{"compound": "Na2S2O8", "space_group": "#2", "method": "r2SCAN", "⟨q_Bader⟩(Na) [e]": 0.91, "⟨q_Bader⟩(S) [e]": 4.00, "⟨q_Bader⟩(O) [e]": -1.23}